Q: What does transition-state theory on ωB97M-V//r²SCAN+rVV10 give for bis(ethylcyclopentadienyl)ruthenium adsorbed on a full inhibitor layer of (dimethylamino)trimethylsilane (bound by SiMe3(NMe2) + H* → SiC3H9* + C2H7N; 2.5 per nm²), less one molecule per cell, on amorphous HfO2 with 6.7 OH per nm² (1.19 nm² cell) (remark: not checked against measurements; one patch of a glass that a learned potential made; with estimated vibrations)?
A: The Arrhenius activation energy of molecular desorption at 250 °C is 1.11 eV, the log10 of the first-order rate constant for molecular desorption in s⁻¹ at 150 °C is 5.0, the log10 of the first-order rate constant for molecular desorption in s⁻¹ at 250 °C is 7.5 and the log10 of the first-order rate constant for molecular desorption in s⁻¹ at 350 °C is 9.2.

Task: estimate the r²SCAN+rVV10 result for one H atom on free-standing graphene with a six-atom hole (one ring) (remark: not checked against measurements; roughly relaxed, and needn't be a minimum or a saddle).
Answer: energy relative to the free atom (held at the neck of the widest channel) -0.19 eV

Task: estimate the ωB97M-V with measured sublimation enthalpies and rev-vdW-DF2's formation energy of the solid result for the reaction Mo(N(CH3)2)4(g) + 6 SiH2Cl2(g) → MoSi2(s) + 4 SiHCl3(g) + 4 CH3NCH2(g) + 6 H2(g) (remark: this method missed its lab check).
Answer: enthalpy of reaction at 298 K 0.00 eV

Q: What does r2SCAN give for a vacancy–iron defect pair (V_La–Fe_La) in hexagonal La₂O₃ (in the lowest form on its migration path) (remark: a rival form or path lies close; the supercell may bias an open shell's anisotropy; not checked against measurements)?
A: The minimum principal component of the elastic dipole tensor, charge state -3, Fermi level at the valence band maximum (positive for expansion) is -4.6 eV, the middle principal elastic dipole moment at charge -3, Fermi level at VBM (sign convention: positive expands the crystal) is 0.1 eV and the highest principal component of the elastic dipole tensor, P_max (charge state -3, Fermi level at the valence band maximum, positive for expansion of the host) is 0.2 eV.

Task: estimate the PBEsol result for Rh2 cluster on freestanding monolayer MoS₂ with one in 16 top S atoms missing (lowest form found, unreacted with the surface) (remark: the same calculation in r2SCAN+rVV10 missed its lab check; each separated part has a vacancy of its own).
Answer: island binding energy per atom with respect to well-separated adatoms (> 0 if bound) -0.38 eV and dissociation energy for loss of one atom as an isolated adatom -0.77 eV

Q: What does rev-vdW-DF2 give for an adlayer of atomic N on Si-terminated C49-TiSi2(021) (axes a < c < b) (1.36 nm² cell) (remark: the surface itself rearranges; lies above a mixture of thinner and denser layers in rev-vdW-DF2; may be far too high, as forms that rebuild the surface were set aside)?
A: The work function for an areal density of 11.8 adsorbates per nm² is 4.77 eV, the mean Bader partial charge summed over each adsorbate, at 11.8 adsorbates per square nanometer is -2.01 e, the work function for an areal density of 14.7 adsorbates per nm² is 5.13 eV and the mean Bader partial charge summed over each adsorbate, at 14.7 adsorbates per square nanometer is -1.98 e.

Q: What does one-shot HSE06 on r²SCAN+rVV10 orbitals and geometries give for bulk brookite (Pbca) TiO2 (remark: not checked against measurements; these methods wrongly put other TiO2 phases below rutile)?
A: The relative energy with respect to the bulk rutile phase (P42/mnm) is -42.7 meV per cation.

Task: estimate the r2SCAN result for a Zn atom (bonded to 4 O at 1.83 to 2.10 Å) in amorphous In-Ga-Zn-O (In:Ga:Zn = 1:3:6) (defect-free, quenched sample 4) (remark: such values missed their lab check; a learned potential made the glass).
Answer: nuclear quadrupole coupling constant C_Q of ⁶⁷Zn -27.6 MHz and EFG asymmetry parameter η 0.56

Task: estimate the r²SCAN+rVV10 result for a surface Si atom (bonded to 3 O, and to N of the adsorbate; 1.3 Å below the adsorbate-free surface's top heavy atom; one of 3 alike) beside reacted Hf(NEtMe)4 (split into C6H16HfN2 (on O and Si) and 2 × C3H8N (on Si)) on dried amorphous SiO2, with strained, exposed Si and 1.4 free OH per nm² (coverage 0.69 per nm²) (remark: one small patch, and a learned potential made the glass; the surface is metastable, as it has a lower form; other products may be lower).
Answer: minimum bond distance r_min(Si–O) 1.61 Å, max. Si-O bond distance 1.65 Å and length of the Si-N bond to the adsorbed species 1.70 Å

Task: estimate the TASK on r²SCAN geometries result for In-site-doped InGaZnO₄ (R3m, Ta/(Ta + In) = 6.25 at.%, N_Ta = 7.7×10²⁰ cm⁻³) (crystal with Ga and Zn in separate layers, periodic array of neutral dopants, at the undoped r2SCAN lattice, no spin-orbit coupling) (remark: not checked against measurements).
Answer: unfolded-band spectral weight at kF 68 %, Ta character of the band at the Fermi surface 17 % and pre-doping band weight on the replaced atom at EF 1.5 %

Q: What does transition-state theory on optB88-vdW//r²SCAN+rVV10 give for SiH2I2 adsorbed on a full inhibitor layer of butanethiol (bound by BuSH → C4H9S* + ½ H2; 5.6 per nm²), less one molecule per cell, on bare (100) face of TiN (1.78 nm² cell) (remark: not checked against measurements; the reference layer relaxed to a lower form; with estimated vibrations)?
A: The log10 of the first-order rate constant for molecular desorption in s⁻¹ at 250 °C is 12.9.

Q: What does r2SCAN give for an O atom (bonded to 1 In, 1 Ga and 1 Zn; 3.14 Å from the defect) at an O vacancy holding one H (charge +1; as H on metal; the missing O was bonded to 2 In, 1 Ga and 1 Zn; nearest metals Ga at 1.7 Å, Zn at 2.0 Å, In at 2.6 Å, In at 2.9 Å and Ga at 3.2 Å) in low-density a-InGaZnO₄ model with ρ = 5.53 g·cm⁻³ (remark: such values missed their lab check; a learned potential made the glass)?
A: The oxygen-17 quadrupolar coupling C_Q is 5.77 MHz and the EFG asymmetry parameter η is 0.13.

Task: estimate the PBEsol result for polar orthorhombic (Pca21) Hf0.5Zr0.5O2 with Al on 6.25% of the cation sites and compensating vacancies on 1.56% of the O sites (stress-free, one quasi-random Hf15Zr15Al2O63 cell, single domain, axis 1 the long one and 3 along the polarization as counted from fluorite) (remark: not checked against measurements).
Answer: piezoelectric coefficient d33 -2.2 pm/V, piezoelectric coefficient d31 -4.9 pm/V, piezoelectric coefficient d32 -2.5 pm/V, piezoelectric coefficient d15 -7.0 pm/V, piezoelectric coefficient d24 16.3 pm/V and effective piezoelectric coefficient d33,f of a clamped film along c -4.26 pm/V

Task: estimate the rev-vdW-DF2//r²SCAN+rVV10 result for the reaction GeH4(g) + Cl* → GeH3* + HCl(g) (exchange with a surface group; the two bonds swap partners) at a surface Ge atom next to Ge on Cl-covered Si(001)-2×1 (2.36 nm² cell) (remark: not checked against measurements).
Answer: adsorption energy before reaction (negative if bound) -0.13 eV, energy of reaction between isolated reactants and isolated products 0.05 eV and product-complex energy relative to the separated reactants (products adsorbed, not yet desorbed) 0.22 eV

Task: estimate the r²SCAN+rVV10 result for benzotriazole adsorbed on hydroxylated α-Al2O3(0001), with 15.3 bridging OH per nm² (coverage 0.73 per nm², intact).
Answer: minimum H-bond length, adsorbate N-H···O (H···acceptor distance) 1.89 Å and maximum change in N–H bond length upon adsorption 0.026 Å

Q: What does HSE06 on r²SCAN geometries give for an O atom (bonded to 2 Ga and 1 Zn; 3.89 Å from the defect) at an O vacancy holding two H (charge 0; as two H on metals; the missing O was bonded to 3 Ga; nearest metals Ga at 1.6 Å, Ga at 2.0 Å, Ga at 2.1 Å, Ga at 3.5 Å and Ga at 3.5 Å) in amorphous gallium-zinc oxide (5:1 Ga:Zn) (remark: such values missed their lab check; a learned potential made the glass)?
A: The oxygen-17 quadrupolar coupling C_Q is 5.13 MHz.